product complex of the gas-phase protolysis WBr₅ + HN(CH₃)₂ → W(N(CH₃)₂)Br₄ + HBr, total electron spin 1/2
functional: ωB97X-D3(BJ)
r_H–Br (bond formed during the reaction): 1.43 angstrom
Mayer bond order of the new H–Br bond made by the reaction: 0.93